DFT results

r2SCAN meta-GGA predicts that Hf in an interstitial position (Hf(i)) in α-quartz GeO2 (lowest-energy structure on the migration pathway) (remark: a rival form or path lies close; an unsure charge correction; not checked against measurements) has a relaxation volume for q = +4, E_F at the VBM of -10.0 Å^3 and an Ω_rel for q = +4 with E_F at the conduction-band minimum of 16.6 Å^3.
r2SCAN meta-GGA gives Ba incorporated on the Hf sublattice paired with N incorporated on the O sublattice (BaHf–NO) in monoclinic HfO2 [#14] (global-minimum configuration found for each charge state) (remark: not checked against measurements) a relaxation volume for q = +2, E_F at the VBM of 15.2 Å^3 and an Ω_rel for q = +2 with E_F at the conduction-band minimum of 17.0 Å^3.
r2SCAN meta-GGA gives Si incorporated on the Al sublattice paired with an O vacancy (SiAl–VO) in rhombohedral LaAlO3 [#167] (global-minimum configuration found for each charge state) (remark: rough, as the host's stress is far from linear; the pair may not be bound; not checked against measurements) a relaxation volume for q = +3, E_F at the VBM of -1.0 Å^3, an Ω_rel for q = +3 with E_F at the conduction-band minimum of -3.9 Å^3, a strain derivative of the defect formation energy, dE_f/dε, for biaxial tension in the (001) plane, q = +3, E_F at the VBM of 49 meV/%, a rate of change of the formation energy with uniaxial-stress tensile strain along [100], q = +3, Fermi energy at the valence band edge, lowest value over orientations of -6 meV/% and a strain coefficient of the formation energy (tension positive) for uniaxial loading along [100] with free lateral relaxation, most positive over orientations, charge +3, Fermi level at E_V of 20 meV/%.
r2SCAN meta-GGA predicts that Ca in an interstitial position (Ca(i)) in zircon (ZrSiO4) (lowest-energy structure on the migration pathway) (remark: not checked against measurements) has a relaxation volume for q = +2, E_F at the VBM of 16.9 Å^3 and an Ω_rel for q = +2 with E_F at the conduction-band minimum of 25.7 Å^3.